Calculations on trigonal Sc2AlF9 (P-3m1) (-2.4% biaxial strain parallel to (0001)) with PBEsol yield a lowest optical phonon at the zone centre (negative if imaginary) of -34.60 cm⁻¹, a mean electronic relative permittivity of 2.164, a long-wavelength refractive index (mean over directions) of 1.471 and a birefringence (extraordinary less ordinary index) of 0.022.
With vdW-DF2, we obtain for trigonal PbZn3SSe3 (P3m1) a mean electron effective mass of 0.78 electron masses.
Calculations on KTlAgTaSe4 (I222) with PET-OMAD-S+D3(BJ) (machine-learned potential) yield a volume of 24 Å³ per atom.
Calculations on rhombohedral Sr2STe (R3m) (cell parameters taken from Ba2STe) with HSE12s yield a computed band gap of 2.3 eV.
With PBEsol+DMFT, we obtain for Ti2TaZn (P4/mmm) a largest lasting moment of a d shell in the paramagnet of 0.199 μB, a largest instantaneous moment of a d shell of 1.671 μB and a mass enhancement of the quasiparticles of 1.133.
Calculations on orthorhombic B4Al2N3P3 (C222) with PBEsol yield a shear modulus (Hill average) of 110.2 GPa, a Young's modulus (Hill average) of 274.8 GPa, a Poisson's ratio (Hill average) of 0.247, a Vickers hardness (empirical estimate) of 16.64 GPa, a longitudinal speed of sound in a polycrystal of 10.30 km/s and a transverse speed of sound in a polycrystal of 5.973 km/s.
Calculations on trigonal MoCl6 (P-31m) (at p = 2 GPa) with HSE06+D3 yield a lowest optical phonon at the zone centre (negative if imaginary) of 78.88 cm⁻¹.
Calculations on rhombohedral BaMgBiBr (R-3m) with PET-OMAD-S (machine-learned potential) yield a lowest optical phonon at the zone centre (negative if imaginary) of 35.67 cm⁻¹.
With DSH, we obtain for monoclinic K2AuCuS2 (C2/m) a computed smallest direct gap of 3.555 eV.
Calculations on triclinic Mg6SO3Se2 (P1) (at p = 6 GPa) with r2SCAN+D3(BJ)-ATM yield a mean electronic relative permittivity of 4.260 and a long-wavelength refractive index (mean over directions) of 2.064.
Calculations on wurtzite ZnTe (+1.2% biaxial strain parallel to (10-10)) with Stillinger-Weber (force field) yield an energy relative to the unstrained cell of 2.037 meV/atom and a mean in-plane stress, positive in tension of 0.975 GPa.
With rVV10, we obtain for rhombohedral NbS2 (R-3m) (at p = 1 GPa) a lowest optical phonon at the zone centre (negative if imaginary) of 206.7 cm⁻¹.
With PET-OMat-S (machine-learned potential), we obtain for tetragonal ZrIrPtZn (I-4m2) a volume of 16 Å³ per atom.
Calculations on orthorhombic RbNa2H3 (Immm) (+1.5% uniaxial deformation along [001], cell otherwise fixed) with HSE06 yield a mean distance to the nearest neighbour of 2.442 Å, a shortest distance from Na to its first shell of neighbours of 2.302 Å and a longest distance from Na to its first shell of neighbours of 2.388 Å.
With HSE06, we obtain for tetragonal Y4Ir2AgAuC2 (I4/mmm) a density of states within about 0.2 eV of the Fermi level of 0.235 states/eV per atom.
With PBEsol, we obtain for tetragonal RbLiCdTe2 (I-4m2) an elastic Debye temperature of 154.7 K.